Simulation summary

r²SCAN on HSE06 geometries gives a Sc atom occupying an Al lattice site paired with a B atom occupying an Al lattice site (Sc(Al)–B(Al)) in AlN (charge +1, spin 1/2, about Cs symmetry, nucleus: Al with 4 N at 1.87 to 1.93 Å, 1.93 Å from the atom with the most spin) an aluminum-27 nuclear quadrupole coupling eQV_zz/h of 5.86 MHz and a site spin magnetisation (Voronoi-cell integration) of -0.001 electrons.
PBEsol on HSE06 geometries predicts that Zn on Al's site next to a vacancy of Al in α-Al2O3 in R-3c (charge -2, spin 1, about C1 symmetry, nucleus: Al with 6 O at 1.83 to 1.96 Å, 4.66 Å from the atom with the most spin) has an aluminum-27 nuclear quadrupole coupling eQV_zz/h of -2.33 MHz and a site spin magnetisation (Voronoi-cell integration) of -0.002 electrons.